formula; case; method; remark; Maxwellian electron-impact ionization rate coefficient at T_e = 2 eV [m³/s]; Maxwellian electron-impact ionization rate coefficient at T_e = 3 eV [m³/s]; Maxwellian electron-impact ionization rate coefficient at T_e = 5 eV [m³/s]; Maxwellian electron-impact ionization rate coefficient at T_e = 10 eV [m³/s]
gaseous InBr3(NCMe); name: (acetonitrile)tribromoindium; binary-encounter-Bethe (BEB) theory on Hartree-Fock orbitals with an ωB97M-V threshold; not checked against measurements; 8e-16; 6.1e-15; 3.7e-14; 1.7e-13